NpIr2Ge2 [#139] by SevenNet-l3i5 (machine-learned potential) -> compression modulus 131 GPa
Si2Ge [#194], lattice fixed to that of Ni2Ge by GGA-PBEsol -> DOS near EF (about ±0.2 eV) 0.389 states/eV per atom